First-principles data

[hybrid DFT (HSE06)] complex of added fluorine and a trivalent silicon center (back-bonded to three C) near the interface in SiO2-covered 4H-SiC(11-20), 4H-SiC side, 0.8 Å from interface no. 1 (remark: one site in one model; the site was built around H, so may be tight; a lower structure may be missing; not checked against measurements): binding energy (positive if bound) relative to interstitial F 5.7 Å into the 4H-SiC (Fermi level at the VBM of 4H-SiC) = 5.34 eV, binding energy (positive if bound) relative to interstitial F 5.7 Å into the 4H-SiC (Fermi level at mid-gap of 4H-SiC) = 6.67 eV, binding energy (positive if bound) relative to interstitial F 5.7 Å into the 4H-SiC (Fermi level at the CBM of 4H-SiC) = 4.80 eV